Simulation summary

WTiSi₃C₅ [P3m1], -2.4% [112̄0] uniaxial strain, lateral dimensions fixed / PBEsol+SOC (remark: doubtful: the cells may differ in a second way, such as a distortion that only some of them made, so their differences needn't come from the stated change) / near-Fermi-level density of states (DOS, window half-width ≈ 0.2 eV): 0.247 states/eV per atom
SnZrCl₆ [R3̄], uniaxially strained by +1.6% along [0001] / SOGGA / calculated band-gap energy: 2.1 eV
SbAl₃P₄ [P3m1] / PBEsol / formation energy per atom: -0.3 eV atom⁻¹
PbZrF₆ [Fm3̄m] / GW (G0W0@r²SCAN) / calculated smallest valence-to-conduction band gap at the same k-point: 9.304 eV
LuPdCuSn [F4̄3m] / PET-MAD-S 1.6 (machine-learned potential) / K_0: 106 GPa
Tl₃TeBr [C2/m], -1.5% (100) biaxial strain / SevenNet-l3i5 (machine-learned potential) / lowest ω_opt(Γ) (< 0 if imaginary): 16.26 cm-1
NiCo₂Ga₃ [P4/mmm] / PBEsol / elastic stiffness c33: 207.7 GPa / elastic stiffness c44: 113.8 GPa / Poisson's ratio (Voigt–Reuss–Hill average): 0.346 / polycrystalline P-wave velocity: 5.509 km/s / transverse sound velocity v_t of the polycrystalline aggregate: 2.671 km/s / elastic Debye temperature θ_D: 394.7 K
Pt₈Ag [I4/mmm] / PBEsol / near-Fermi-level density of states (DOS, window half-width ≈ 0.2 eV): 1.492 states/eV per atom / VRH shear modulus G: 75.34 GPa / Hill Young's modulus E_H: 206.6 GPa / elastic stiffness c11: 379.6 GPa / elastic stiffness c12: 189.8 GPa / elastic stiffness c13: 230.3 GPa